HSE06 on r2SCAN geometries gives an O atom (neighbours Zn at 1.90 Å (which has 4 O), In at 2.06 Å (5 O), In at 2.10 Å (5 O); H at 2.24 Å; 2.24 Å from the defect) at interstitial H (charge 0; as H on metal; nearest metals Zn at 2.2 Å, In at 2.5 Å, In at 2.6 Å, In at 2.9 Å and Zn at 3.0 Å) in amorphous In-Zn-O with In:Zn = 1:2 (remark: a learned potential made the glass; the structure isn't a minimum in HSE06; this form is never the stable one in HSE06) a ¹⁷O isotropic hfcc of -57.2 MHz, a smallest-magnitude principal value of the ¹⁷O hyperfine tensor of -43.0 MHz, a ¹⁷O hyperfine principal value (intermediate in magnitude) of -43.9 MHz and a ¹⁷O hyperfine coupling A$_{zz}$ (largest-magnitude principal value) of -84.9 MHz.
r2SCAN gives an O atom (neighbours Zn at 2.01 Å (which has 4 O), In at 2.15 Å (5 O), Zn at 2.22 Å (4 O), In at 2.22 Å (4 O); 3.47 Å from the defect) at an O vacancy (charge +1; the missing O was bonded to 4 In; nearest metals In at 2.1 Å, In at 2.2 Å, In at 2.5 Å, In at 2.6 Å and In at 3.6 Å) in amorphous InGaZnO_x (In/Ga/Zn molar ratio 3/1/1) (remark: not checked against measurements; a learned potential made the glass; the structure isn't a minimum in HSE06; this form is never the stable one in HSE06) a ¹⁷O isotropic hfcc of -78.0 MHz, a smallest-magnitude principal value of the ¹⁷O hyperfine tensor of -60.0 MHz, a ¹⁷O hyperfine principal value (intermediate in magnitude) of -60.0 MHz and a ¹⁷O hyperfine coupling A$_{zz}$ (largest-magnitude principal value) of -113 MHz.
HSE06 on r2SCAN geometries predicts that an O atom (neighbours Ga at 1.84 Å (which has 3 O), Zn at 2.00 Å (4 O), Zn at 2.04 Å (4 O), Zn at 2.22 Å (4 O); 2.8 Å from the defect) at an O vacancy (charge +1; the missing O was bonded to 1 Ga and 2 Zn; nearest metals Ga at 1.8 Å, Zn at 1.9 Å, Zn at 2.0 Å, Zn at 3.2 Å and Ga at 3.2 Å) in amorphous Ga-Zn-O with Ga:Zn = 1:5 (remark: not checked against measurements; a learned potential made the glass; this form is never the stable one in HSE06) has a ¹⁷O isotropic hfcc of -55.0 MHz, a smallest-magnitude principal value of the ¹⁷O hyperfine tensor of -41.9 MHz, a ¹⁷O hyperfine principal value (intermediate in magnitude) of -42.2 MHz and a ¹⁷O hyperfine coupling A$_{zz}$ (largest-magnitude principal value) of -81.0 MHz.
HSE06 on r2SCAN geometries predicts that an O atom (neighbours Zn at 1.97 Å (which has 4 O), In at 2.05 Å (5 O), In at 2.11 Å (6 O); 2.39 Å from the defect) at interstitial H (charge 0; as H on metal; nearest metals Zn at 1.8 Å, Zn at 1.8 Å, In at 2.9 Å, In at 3.0 Å and Zn at 3.2 Å) in amorphous In-Zn-O with In:Zn = 1:1 (remark: a learned potential made the glass; the structure isn't a minimum in HSE06; this form is never the stable one in HSE06) has a ¹⁷O isotropic hfcc of -23.0 MHz, a smallest-magnitude principal value of the ¹⁷O hyperfine tensor of 2.8 MHz, a ¹⁷O hyperfine principal value (intermediate in magnitude) of 3.4 MHz and a ¹⁷O hyperfine coupling A$_{zz}$ (largest-magnitude principal value) of -75.2 MHz.
HSE06 on r2SCAN geometries gives an O atom (neighbours Ga at 1.82 Å (which has 4 O), Zn at 1.94 Å (4 O), Zn at 2.00 Å (4 O), Zn at 2.27 Å (4 O); 2.47 Å from the defect) at interstitial H (charge 0; as H on metal; nearest metals Zn at 1.8 Å, Zn at 1.8 Å, Zn at 2.5 Å, Zn at 2.6 Å and Ga at 2.8 Å) in amorphous InGaZnO$_{4}$ with a low mass density of 5.53 g cm⁻³ (remark: a learned potential made the glass; the structure isn't a minimum in HSE06; this form is never the stable one in HSE06) a ¹⁷O isotropic hfcc of -31.4 MHz, a smallest-magnitude principal value of the ¹⁷O hyperfine tensor of -11.9 MHz, a ¹⁷O hyperfine principal value (intermediate in magnitude) of -12.0 MHz and a ¹⁷O hyperfine coupling A$_{zz}$ (largest-magnitude principal value) of -70.3 MHz.
HSE06 on r2SCAN geometries predicts that an O atom (neighbours Ga at 1.83 Å (which has 4 O), Zn at 1.88 Å (3 O), Zn at 2.02 Å (4 O); 2.81 Å from the defect) at an O vacancy (charge +1; the missing O was bonded to 2 Ga and 1 Zn; nearest metals Zn at 1.5 Å, Ga at 1.8 Å, Ga at 3.0 Å, Ga at 3.1 Å and Ga at 3.3 Å) in amorphous Ga-Zn oxide (Ga:Zn = 1:1) (remark: not checked against measurements; a learned potential made the glass; this form is never the stable one in HSE06) has a ¹⁷O isotropic hfcc of -88.0 MHz, a smallest-magnitude principal value of the ¹⁷O hyperfine tensor of -70.0 MHz, a ¹⁷O hyperfine principal value (intermediate in magnitude) of -70.0 MHz and a ¹⁷O hyperfine coupling A$_{zz}$ (largest-magnitude principal value) of -124 MHz.
LAK on r2SCAN geometries predicts that an O atom (neighbours Zn at 2.11 Å (which has 4 O), In at 2.14 Å (5 O), In at 2.15 Å (4 O), In at 2.17 Å (6 O); 2.61 Å from the defect) at an O vacancy (charge +1; the missing O was bonded to 1 In and 3 Zn; nearest metals Zn at 1.8 Å, In at 2.0 Å, Zn at 2.5 Å, Zn at 2.8 Å and Zn at 3.7 Å) in amorphous InGaZnO_x (In/Ga/Zn molar ratio 5/1/6) (remark: not checked against measurements; a learned potential made the glass; it may ionize in a larger cell; this form is never the stable one in HSE06) has a ¹⁷O isotropic hfcc of -73.2 MHz, a smallest-magnitude principal value of the ¹⁷O hyperfine tensor of -60.8 MHz, a ¹⁷O hyperfine principal value (intermediate in magnitude) of -61.1 MHz and a ¹⁷O hyperfine coupling A$_{zz}$ (largest-magnitude principal value) of -97.7 MHz.
LAK on r2SCAN geometries predicts that an O atom (neighbours In at 2.19 Å (which has 4 O), In at 2.21 Å (5 O), In at 2.26 Å (6 O), In at 2.35 Å (4 O); 2.92 Å from the defect) at an O vacancy (charge +1; the missing O was bonded to 1 In, 1 Ga and 1 Zn; nearest metals In at 1.5 Å, Zn at 2.1 Å, Zn at 2.8 Å, Ga at 3.2 Å and Ga at 3.4 Å) in amorphous In-Ga-Zn oxide (In:Ga:Zn = 4:2:3) (remark: not checked against measurements; a learned potential made the glass; this form is never the stable one in HSE06) has a ¹⁷O isotropic hfcc of -74.9 MHz, a smallest-magnitude principal value of the ¹⁷O hyperfine tensor of -65.1 MHz, a ¹⁷O hyperfine principal value (intermediate in magnitude) of -65.1 MHz and a ¹⁷O hyperfine coupling A$_{zz}$ (largest-magnitude principal value) of -94.6 MHz.
HSE06 on r2SCAN geometries gives an O atom (neighbours Zn at 1.98 Å (which has 3 O), In at 2.09 Å (5 O), In at 2.16 Å (6 O), In at 2.23 Å (4 O); 2.53 Å from the defect) at an O vacancy holding one H (charge 0; as H on metal; the missing O was bonded to 2 In and 2 Zn; nearest metals Zn at 1.9 Å, In at 2.0 Å, Zn at 2.0 Å, In at 2.5 Å and In at 3.5 Å) in amorphous In-Ga-Zn oxide (In:Ga:Zn = 2:1:3) (remark: not checked against measurements; a learned potential made the glass; it may ionize in a larger cell; this form is never the stable one in HSE06) a ¹⁷O isotropic hfcc of -49.2 MHz, a smallest-magnitude principal value of the ¹⁷O hyperfine tensor of -39.8 MHz, a ¹⁷O hyperfine principal value (intermediate in magnitude) of -40.1 MHz and a ¹⁷O hyperfine coupling A$_{zz}$ (largest-magnitude principal value) of -67.5 MHz.
LAK on r2SCAN geometries predicts that an O atom (neighbours Ga at 1.86 Å (which has 4 O), Ga at 1.91 Å (5 O), In at 2.32 Å (6 O); 2.77 Å from the defect) at an O vacancy (charge +1; the missing O was bonded to 2 In and 2 Ga; nearest metals Ga at 1.8 Å, Ga at 1.9 Å, In at 2.6 Å, In at 2.9 Å and Ga at 3.4 Å) in amorphous In-Ga oxide (In:Ga = 2:1) (remark: not checked against measurements; a learned potential made the glass; this form is never the stable one in HSE06) has a ¹⁷O isotropic hfcc of -31.3 MHz, a smallest-magnitude principal value of the ¹⁷O hyperfine tensor of -21.0 MHz, a ¹⁷O hyperfine principal value (intermediate in magnitude) of -21.4 MHz and a ¹⁷O hyperfine coupling A$_{zz}$ (largest-magnitude principal value) of -51.4 MHz.
r2SCAN predicts that an O atom (neighbours Ga at 1.85 Å (which has 4 O), Ga at 1.86 Å (3 O), In at 2.15 Å (5 O); 3.1 Å from the defect) at an O vacancy holding one H (charge 0; as H on metal; the missing O was bonded to 3 Ga; nearest metals Ga at 1.7 Å, Ga at 2.0 Å, Ga at 2.1 Å, Ga at 3.4 Å and Ga at 3.6 Å) in amorphous In-Ga-Zn oxide (In:Ga:Zn = 1:3:2) (remark: not checked against measurements; a learned potential made the glass; this form is never the stable one in HSE06) has a ¹⁷O isotropic hfcc of -64.0 MHz, a smallest-magnitude principal value of the ¹⁷O hyperfine tensor of -41.0 MHz, a ¹⁷O hyperfine principal value (intermediate in magnitude) of -42.0 MHz and a ¹⁷O hyperfine coupling A$_{zz}$ (largest-magnitude principal value) of -108 MHz.
HSE06 on r2SCAN geometries gives an O atom (neighbours Ga at 1.85 Å (which has 5 O), In at 2.12 Å (5 O), In at 2.12 Å (4 O); 3.27 Å from the defect) at an O vacancy (charge +1; the missing O was bonded to 3 In and 1 Zn; nearest metals In at 1.9 Å, In at 2.1 Å, In at 2.7 Å, Zn at 2.7 Å and In at 3.6 Å) in amorphous InGaZnO_x (In/Ga/Zn molar ratio 5/1/3) (remark: not checked against measurements; a learned potential made the glass; it may ionize in a larger cell; this form is never the stable one in HSE06) a ¹⁷O isotropic hfcc of -38.1 MHz, a smallest-magnitude principal value of the ¹⁷O hyperfine tensor of -27.7 MHz, a ¹⁷O hyperfine principal value (intermediate in magnitude) of -27.8 MHz and a ¹⁷O hyperfine coupling A$_{zz}$ (largest-magnitude principal value) of -58.7 MHz.